| crystal | case | method | density of states N(E) averaged over approximately E<sub>F</sub> ± 0.2 eV [states/eV per atom] | spin polarisation of the electronic states near the Fermi level [%] | maximum atom-resolved spin moment [μ_B] |
|---|---|---|---|---|---|
| MnFe2Ge | (110) film, about 8 Å thick | DFT (PBEsol) | 0.893 | -7.74 | 2.984 |